Calculated properties

monoclinic PuTiO$_{3}$Cl [C2/m] / r2SCAN meta-GGA / abs(m$_{spin}$) on Pu (SOC) 4.09 Bohr magnetons / net spin moment with SOC 4.85 μB per formula unit
tetragonal Ba$_{2}$Cu$_{3}$CmO$_{6}$ [P4/mmm] / r²SCAN+U / magnitude of the Cm spin magnetic moment with spin-orbit coupling 6.30 Bohr magnetons